compound	system	theory	remark	result
amorphous InGaZnO₄ generated with a cooling rate of 3 K/ps	O atom (bonded to 2 Ga and 1 Zn at 1.83 to 1.90 Å), non-defective cell, melt-quench realization 5	LAK on r²SCAN geometries	such values missed their lab check; a learned potential made the glass	quadrupole coupling C_Q of ¹⁷O 4.58 MHz
non-crystalline Ga₂O₃	O atom (bonded to 3 Ga; 3.60 Å from the defect) at interstitial H (charge -1; as a hydroxyl; nearest metals Ga at 2.0 Å, Ga at 2.5 Å, Ga at 2.5 Å, Ga at 3.1 Å and Ga at 3.7 Å)	DFT-r2SCAN	such values missed their lab check; a learned potential made the glass; metals trap two of the electrons, and in HSE06 such forms are almost never as stable as charge +1	quadrupole coupling C_Q of ¹⁷O 4.74 MHz; field-gradient asymmetry η 0.78